According to r2SCAN+rVV10, B<sub>3</sub>PN<sub>2</sub> (#63) (remark: doubtful: the cell and its end members may not have kept one structure) has a mixing energy relative to BN and BP in the P63/mmc structure of 283.4 meV atom⁻¹.